formula, method, work of separation [J/m2], shortest interatomic distance across the interface [Å], work function difference (film minus the substrate) [eV]
MoGe2(001) grown on Zr(10-10), r2SCAN+rVV10, 4.14, 2.63, 0.43